rev-vdW-DF2 run on MoO2Cl2 adsorbate on Si-terminated Mo3Si(110) bearing 5.9 I atoms nm⁻², slab cell with a surface area of 1.35 nm² (remark: this method missed its lab check on clean surfaces) finished: adsorption energy (negative values indicate binding) = -0.66 eV
rev-vdW-DF2//r2SCAN+rVV10 run on W(CO)6 on the fluorinated β-Ga2O3(010) surface carrying 2.9 terminal and 8.7 bridging F atoms per nm², adsorbed without dissociation, 0.73/nm² (remark: not checked against measurements; the surface is metastable, as it has a lower form) finished: E_ads (negative for stable adsorption) = -0.74 eV
r2SCAN+rVV10//rev-vdW-DF2 run on SiH4 on Me-amd-precovered Ni/Si-terminated NiSi(111) (1.9 Me-amd/nm²), 1.54 nm² cell, Me-amd: N,N'-dimethylacetamidinate (remark: the same calculation in rev-vdW-DF2 missed its lab check on clean surfaces; an adsorbed state may be short-lived; the search may have missed a lower arrangement of the layer) finished: adsorption energy (negative values indicate binding) = -0.22 eV
rev-vdW-DF2//r2SCAN+rVV10 run on SF6 adsorbed at the bare (0001) face of β-Si3N4, adsorbed without dissociation, 0.67/nm² (remark: not checked against measurements; the surface is metastable, as it has a lower form; at best metastable, as a reacted form is lower in r2SCAN+rVV10) finished: E_ads (negative for stable adsorption) = -0.27 eV
rev-vdW-DF2//r2SCAN+rVV10 run on CoCp2 adsorbed on bare MgO(100), adsorbed without dissociation, 0.71/nm² (remark: not checked against measurements) finished: E_ads (negative for stable adsorption) = -0.43 eV
rev-vdW-DF2//r2SCAN+rVV10 run on MoCl5 adsorbed on fluorinated wurtzite ZnO(10-10), with 11.9 F per nm², coverage 0.75 per nm², intact (remark: not checked against measurements; partly dissociated, with a bond stretched by over 18%; the surface is metastable, as it has a lower form; at best metastable, as a reacted form is lower in r2SCAN+rVV10; a bond of the surface opens) finished: E_ads (negative for stable adsorption) = -1.63 eV
RPBE//rev-vdW-DF2 run on Ir(hfac)(CO)2 adsorbed on Ir(111) precovered with 23.0 B per nm², 1.61 nm² cell, hfac: hexafluoroacetylacetonate (remark: the same calculation in rev-vdW-DF2 missed its lab check on clean surfaces; the surface itself rearranges; the layer rearranges into a higher form than its reference, and a lower one may exist; the layer has a lower arrangement that the search missed; the search may have missed a lower arrangement of the layer) finished: adsorption energy (negative values indicate binding) = -0.87 eV, ΔΔE_ads vs. clean surface (positive = weaker binding) = -0.80 eV
rev-vdW-DF2//r2SCAN+rVV10 run on MoO2Cl2 adsorbed on 4H-SiC(000-1), with one H on each top C atom, coverage 1.02 per nm², intact (remark: not checked against measurements; the gap nearly closes, so it's sensitive to the cell and method) finished: E_ads (negative for stable adsorption) = -0.36 eV
RPBE-D3//r2SCAN+rVV10 run on CH4 adsorbed on bare tetragonal SrTiO3(001), SrO-ended, coverage 0.83 per nm², intact (remark: the real surface's reconstruction is left out) finished: E_ads (negative for stable adsorption) = -0.24 eV
vdW-DF2 run on trimethylsilane on bare aluminum (111), adsorbed without dissociation, 0.91/nm² (remark: the same calculation in r2SCAN+rVV10 missed its lab check) finished: E_ads (negative for stable adsorption) = -0.33 eV
RPBE//rev-vdW-DF2 run on BCl3 adsorbed on Rh(100) (remark: the same calculation in rev-vdW-DF2 missed its lab check) finished: adsorption energy (negative values indicate binding) = -0.27 eV, formation energy relative to HCl(g), BH3(g) and H2(g) = -2.40 eV
rev-vdW-DF2 run on Al(N(CH3)2)2(dmap) adsorbed on Al/Cu-terminated η2-CuAl(001) (axes b < c < a), dmap: 1-dimethylamino-2-propoxide (remark: this method missed its lab check) finished: adsorption energy (negative values indicate binding) = -3.33 eV, formation energy (reference states: Al(s), CH4(g), H2O(g), NH3(g), H2(g)) = 2.98 eV
RPBE-D3//r2SCAN+rVV10 run on Pt(MeCp)Me3 adsorbed on a free monolayer of WS2, adsorbed without dissociation, 0.72/nm² (remark: not checked against measurements) finished: E_ads (negative for stable adsorption) = -0.69 eV
RPBE-D3//r2SCAN+rVV10 run on pyridine adsorbed on AlN(10-10), with one OH on each top Al and one H on each top N, adsorbed without dissociation, 1.08/nm² (remark: not checked against measurements; the surface is metastable, as it has a lower form) finished: E_ads (negative for stable adsorption) = -0.56 eV
optB88-vdW//rev-vdW-DF2 run on AlHF2(ads) on NiAl(100) with Al termination (remark: the same calculation in rev-vdW-DF2 missed its lab check) finished: adsorption energy (negative values indicate binding) = -2.57 eV, formation energy relative to Al(s), HF(g) and H2(g) = -5.06 eV
RPBE//rev-vdW-DF2 run on CH3CH(CH3)OH on the (110) surface of molybdenum precovered with 1.8 CH2CHCHCH2 species per nm², slab cell with a surface area of 1.12 nm² (remark: the same calculation in rev-vdW-DF2 missed its lab check on clean surfaces; the layer has a lower arrangement that the search missed) finished: adsorption energy (negative values indicate binding) = 0.18 eV, ΔΔE_ads vs. clean surface (positive = weaker binding) = 0.31 eV
rev-vdW-DF2 run on CH4 adsorbed on Co(0001) bearing a monolayer H overlayer in fcc hollows, adsorbed without dissociation, 1.19/nm² (remark: not checked against measurements) finished: E_ads (negative for stable adsorption) = -0.13 eV
r2SCAN+rVV10//rev-vdW-DF2 run on Al(EtCp)Cl2 adsorbed on Al-terminated Ni2Al3(10-11) (remark: the same calculation in rev-vdW-DF2 missed its lab check) finished: adsorption energy (negative values indicate binding) = -2.48 eV, ΔE_form (ref. Al(s), CH4(g), HCl(g), H2(g)) = 2.96 eV
r2SCAN+rVV10//rev-vdW-DF2 run on AlCl/D0_23-ZrAl3(110) (Al-terminated) (remark: the same calculation in rev-vdW-DF2 missed its lab check; some starts fell apart, so it may be short-lived) finished: adsorption energy (negative values indicate binding) = -2.34 eV, formation energy relative to Al(s), HCl(g) and H2(g) = -1.57 eV
rev-vdW-DF2//r2SCAN+rVV10 run on trisilylamine adsorbed on Si(111), with one Cl on each top Si atom, adsorbed without dissociation, 0.87/nm² (remark: not checked against measurements) finished: E_ads (negative for stable adsorption) = -0.35 eV
r2SCAN+rVV10 run on tert-butylacetylene dicobalt hexacarbonyl on bare W(110), adsorbed without dissociation, 0.67/nm² (remark: this method missed its lab check; partly dissociated, with a bond stretched by over 18%) finished: E_ads (negative for stable adsorption) = -9.57 eV
rev-vdW-DF2 run on CH3 on Al-terminated Al3Ti(110) with 3.6 preadsorbed CH3CH(CH3)O per nm², slab cell with a surface area of 1.4 nm² (remark: this method missed its lab check on clean surfaces) finished: adsorption energy (negative values indicate binding) = -1.92 eV, ΔΔE_ads vs. clean surface (positive = weaker binding) = 0.01 eV
rev-vdW-DF2//r2SCAN+rVV10 run on SiH2Cl2 adsorbed on Cl-terminated Ge(111), with one Cl on each top Ge atom, adsorbed without dissociation, 0.80/nm² (remark: not checked against measurements) finished: E_ads (negative for stable adsorption) = -0.23 eV
RPBE-D3//r2SCAN+rVV10 run on pyridine adsorbed on GaN(0001), with H on three in four of the top Ga atoms, adsorbed without dissociation, 0.95/nm² (remark: not checked against measurements; the slab has an unscreened polarization field; at best metastable, as a reacted form is lower in r2SCAN+rVV10; a bond of the surface opens) finished: E_ads (negative for stable adsorption) = -1.39 eV